First-principles data

According to PET-OMAD-S (machine-learned potential), a Zr dopant on a Hf site in HfTa5C6 (P-3m1, No. 164) (1 in 4) has a substitution energy E_sub of 0.10 eV.